Computed values

AgBGe2O6 (space group C2/c, No. 15) by r²SCAN shifted to the HSE06 gap -> energy at which direct absorption first reaches 1 per micrometre 4.53 eV, calculated offset of the absorption onset above the band gap 0.96 eV, energy at which direct absorption first reaches 10 per micrometre 5.94 eV, absorption coefficient at 589 nm from direct transitions 0.00 per μm, theoretical maximum power conversion efficiency of a 0.5 μm thick solar cell from direct absorption 0.1 %